First-principles data

## zinc-blende ZnS in F-43m, Cl on S's site next to interstitial H, charge 0, C2v symmetry
HSE06 at r2SCAN's lattice results
mean distance from H to 2 Zn neighbours (for the defect's H, 64-site cell, one k-point): 1.705 Å
mean distance from Cl to 2 Zn neighbours (for the defect's Cl, 64-site cell, one k-point): 2.356 Å